r2SCAN+rVV10//rev-vdW-DF2 run on the reaction Rh(EtCp)(cod)* + O* → Rh(cyclo[CCH2CH2CHCHCH2CH2CH])(EtCp)* + OH* on Rh(100), cod: 1,5-cyclooctadiene (remark: the same calculation in rev-vdW-DF2 missed its lab check; an adsorbed state has a lower form, perhaps behind a barrier) finished: activation energy relative to the separately adsorbed reactants = 1.30 eV
rev-vdW-DF2 run on clean β-Ga2O3(010), ordered monolayer of the carboxylic acid C13H26O2 (R-COOH → RCOO* + H*, R = dodecyl, H* on a surface anion), coverage 2.91 molecules nm⁻², 2 per surface cell (remark: this kind of calculation missed its lab check; such tilts were far too large) finished: average chain tilt angle with respect to the surface normal = 59 degrees
r2SCAN meta-GGA run on o-HfO2 (Pca2_1), O_i, charge 0, at a 3-fold site of O, C1 symmetry, local vibrational mode: the only one, mainly a stretch of O-O (remark: its lab check passed, but had no case like this) finished: harmonic wavenumber shift Δν on substituting ¹⁸O for ¹⁶O at the defect's oxygen site = -28.4 cm-1, harmonic mode shift Δν upon ¹⁸O labeling of one ¹⁶O site 1.45 Å away from the defect O = -23.1 cm-1
LDA + Kubo-Greenwood on PBEsol geometries run on Al3Sc (Pm-3m), randomly placed Si atoms on Al sites, 12.0 per 100 lattice sites, or 16% of the Al sites, atoms at rest, averaged over directions finished: electrical resistivity in the T → 0 limit = 20.5 micro-ohm cm, residual resistivity per unit defect concentration = 1.7 μΩ cm per % of sites
r2SCAN+rVV10//rev-vdW-DF2 run on Si2H6 adsorbed on Ni-terminated δ-Ni2Si(100) (axes b < a < c) precovered with 13.4 Si per nm², A = 1.05 nm² (remark: the same calculation in rev-vdW-DF2 missed its lab check on clean surfaces) finished: E_ads (negative if bound) = -0.44 eV
DD-RSH-CAM run on MgZnO2 (Pmc21), Rh on Zn's site, an ordered alloy finished: zero-phonon line energy E_ZPL for capture of an electron by the defect with charge +1 = 2.87 eV, structural relaxation energy after a defect of charge +1 captures an electron = 2.33 eV, mean phonon energy Eph for capture of an electron by the +1 charge state = 54 meV, Huang–Rhys factor S (lower bound, electron capture, q = +1) = 43.5, classical nonradiative multiphonon (NMP) barrier for electron capture in charge state +1 = 0.03 eV
r2SCAN with semicore states run on amorphous InGaZnO_x (In/Ga/Zn molar ratio 3/2/1), Ga atom (bonded to 5 O at 1.83 to 2.08 Å), quenched sample no. 5, free of defects (remark: such values missed their lab check; a learned potential made the glass) finished: C_Q(⁷¹Ga) = -30.6 MHz
r2SCAN meta-GGA run on a-In-Zn-O (cation ratio In:Zn = 5:1), O atom (bonded to 4 In; 2.85 Å from the defect) at an O vacancy (charge +2; the missing O was bonded to 3 In; nearest metals In at 1.9 Å, In at 2.1 Å, In at 3.0 Å, In at 3.6 Å and In at 3.7 Å) (remark: not checked against measurements; a learned potential made the glass; includes a lasting rearrangement of the glass; without the cell's charged background, about 0.2 eV higher per unit of positive charge; with the core hole its sign may differ) finished: initial-state chemical shift of the O 1s binding energy from its mean in the defect-free film = 0.34 eV, O 1s binding energy shift without final-state effects, relative to the same atom in the absence of the defect = 0.12 eV
rev-vdW-DF2 run on α-cristobalite SiO2(101) surface with 4.9 single silanol groups per nm², band of the bend of CH bonded to two C and Hf (the 5th highest in wavenumber of 5 such; 3 modes per cell) at the reacting site before the step O-Hf(C5H5)(OH)2* + H2O → O-Hf(OH)3* + CpH (earlier: HfCp(NMe2)3 binds at O-H and loses NMe2 as HNMe2, then H2O replaces the grafted group's NMe2 with OH, releasing HNMe2 (twice)), simulation cell of 1.6 nm² (remark: such values missed their lab check in r2SCAN+rVV10) finished: harmonic vibrational frequency (intensity-weighted average) = 793 cm-1
HSE06 ΔSCF on r2SCAN+rVV10 geometries run on Si(100)-(2×1), with one OH and one H on each dimer, and every OH on the same side of the row, Cl atom (in Cl3Ge; bonded to Ge; accepting an H bond from O; one of 3 alike) of reacted GeCl4 (split into Cl3Ge (on Si) and Cl (on Si)), coverage 0.85 per nm² (remark: its lab check passed, but had no case like this; the surface is metastable, as it has a lower form; includes a rearrangement of the slab; other products may be lower) finished: Cl 2p3/2 core ionization energy (relative to the vacuum level of the surface with no adsorbate, calibrated using one experimental peak) = 203.77 eV
r2SCAN meta-GGA run on diamond-cubic Ge (Fd-3m), F_i-F_i associate, at the measured lattice, charge 0, C2h symmetry, atom: one of the defect's two F, with 2 Ge and 1 F as neighbours (remark: the cell may be too small) finished: highest local vibrational mode (LVM) frequency with only this atom allowed to move = 337 cm-1, Einstein wavenumber along the intermediate principal axis (all other atoms fixed) = 331 cm-1, ν̃_E (softest axis, all other atoms fixed) = 121 cm-1
HSE06 hybrid DFT run on monoclinic ZrO2, N_O-N_O associate, charge +2, spin 1, on the O site with 3 Zr at a mean 2.09 Å and the O site with 3 Zr at a mean 2.09 Å, about C1 symmetry, nucleus: Zr with 6 O at 2.07 to 2.26 Å and 1 N at 2.28 Å, 2.28 Å from the atom with the most spin (remark: the ground state is unsure; the isotropic part lacks core polarization) finished: Zr-91 spin-dipolar hyperfine constant A_dip (A∥ = A_iso + 2A_dip) = -3.98 MHz
PBEsol on HSE06 geometries run on wurtzite ZnO, Ir_Zn, charge 0, spin 3/2, about C3v symmetry, nucleus: Ir with 4 O at 2.13 to 2.15 Å, part of the defect and with the most spin (remark: transition-metal guests' couplings missed their lab check; much of the isotropic part may be the PAW potential's error; the PAW potential made test molecules' isotropic parts too large; the orbital term is left out, and may be large; the isotropic part lacks core polarization) finished: isotropic ¹⁹³Ir hyperfine coupling a = -43.8 MHz
HSE06 hybrid DFT run on C substituting for O, with H added, near the a-SiO2/a-InGaZnO4 interface, 1.7 Å deep in a-InGaZnO4, measured from interface 1 (remark: one site in one model; the passivant doesn't stay bonded at the defect; its depth differs with its charge; not checked against measurements) finished: detachment energy of hydrogen as a free atom, with the charge state staying at 0 = 3.40 eV
harmonic transition-state theory on optB88-vdW//rev-vdW-DF2 run on the reaction Ru(cyclo[C(CHCH3)CHCHCHCHCH])(CH2CHCHCH2)* → Ru(CH2CHCHCH2)* + cyclo[C(CHCH3)CHCHCHCHCH]* on Ru(0001) (remark: the same calculation in rev-vdW-DF2 missed its lab check on barriers; an adsorbate's ring lies on the surface, and has nearly left its metal; the saddle has no imaginary mode on a rigid slab; the barrier may be too low, as DFT didn't follow the whole path) finished: log₁₀ of the forward rate constant kf (s⁻¹) at 200 °C = 8.5, log₁₀ of the forward rate constant kf (s⁻¹) at 300 °C = 9.3, log₁₀ of the forward rate constant kf (s⁻¹) at 400 °C = 9.9
(RPA+rSE)@PBEsol//r2SCAN+rVV10 run on AlN(10-10) whose top Al and N atoms carry one NH2 and one H respectively, after Br has displaced 2.2 NH2 per nm², reaction NH2(surface) + HBr(g) → Br(surface) + NH3(g), cell area 0.93 nm² (remark: not checked against measurements) finished: mean reaction energy between zero coverage and this coverage = -0.92 eV
r2SCAN meta-GGA run on a-In-Zn-O (cation ratio In:Zn = 2:1), Zn atom (bonded to 4 O; 2.41 Å from the defect) at interstitial H (charge -1; as a hydroxyl; nearest metals Zn at 2.4 Å, In at 2.5 Å, Zn at 2.6 Å, In at 2.8 Å and In at 3.1 Å) (remark: such values missed their lab check; a learned potential made the glass; metals trap two of the electrons, and in HSE06 such forms are almost never as stable as charge +1; includes a lasting rearrangement of the glass) finished: QCC C_Q for Zn-67 = 10.6 MHz, quadrupolar asymmetry = 0.85
PBEsol in Quantum ESPRESSO on r2SCAN+rVV10 geometries run on short-circuited Re(0001)/ZrO2(001)/Re(0001) capacitor with a polar Pca2_1 film, 8-cation-layer monodomain film, sharp interfaces, hcp Re electrodes strained to the film lattice, P referenced to cubic fluorite (remark: not checked against measurements; the electrode is strained by up to 6.0%) finished: internal electric field along the film normal (positive along the polarization) = 4.7 MV/cm
r2SCAN meta-GGA run on indium in fcc copper at the (111)/(-1-15)[1-10] asymmetric tilt boundary (Σ = 9), solute swapped for a Cu atom 3.2 Å from the plane of the boundary, one per 1.00 nm² of boundary area (remark: this method missed its lab check) finished: dopant or impurity segregation energy, bulk Cu substitutional site as zero (negative if trapped) = -0.35 eV
DFT (PBEsol) run on RuAl (Pm-3m), adsorbed atomic N on the (110) surface, unreconstructed vicinal (5 4 -1) surface, steps along [1-11], terrace width 10.9 Å, one N per 10.3 Å of step length, N at a step site, bound to 1 step-edge Ru (remark: not checked against measurements; on a coarse k-mesh; may be a saddle) finished: relative energy ΔE with respect to the preferred site at the step = 1.50 eV
r2SCAN on HSE06 geometries run on 4H-SiC (P6_3mc), vanadium substituting for Si complexed with Cl substituting for C, 4H, charge +2, spin 1, on quasi-cubic C and Si sites, C3v symmetry finished: total carbon spin population = 0.10 electrons, total chlorine spin population = 0.04 electrons, total silicon spin population = 0.14 electrons, total vanadium spin population = 1.72 electrons
HSE06 + transition-state theory with a kT/h prefactor run on an N dangling bond (backed by three Ga) near the interface of SiO2 on the polar faces of Al0.25Ga0.75N, 0.9 Å into the Al0.25Ga0.75N from interface 2, the N face, (000-1), of Al0.25Ga0.75N against SiO2, total charge 0, reaction: N-H → bare N + H on a nearby anion (remark: one path at one site in one model; not checked against measurements) finished: log10 of the ZPE-corrected forward rate constant in s⁻¹ at 125 °C = -0.1, log10 of the ZPE-corrected forward rate constant in s⁻¹ at 400 °C = 5.4, log10 kr (s⁻¹, ZPE-corrected, T = 125 °C) = 9.6, log10 kr (s⁻¹, ZPE-corrected, T = 400 °C) = 11.2
DFT (PBEsol) run on W (Im-3m), ordered alloy with Ca on 1 of 16 W sites, neutral W15Ca supercell, space group Pm-3m finished: mean a-axis lattice parameter in terms of the host cell = 3.171 angstrom
HSE06 ΔSCF on r2SCAN+rVV10 geometries run on pristine bixbyite-type Y2O3(111), F atom (in C5HF6O2; bonded to C, and to Y of the surface) of reacted hexafluoroacetylacetone (enol) (split into C5HF6O2 (on Y) and H (on O)), adsorbate coverage of 0.52 per nm² (remark: not checked against measurements; other products may be lower) finished: F 1s chemical shift relative to F bonded to C in gas-phase Hhfac, mean over 3 alike atoms = -0.75 eV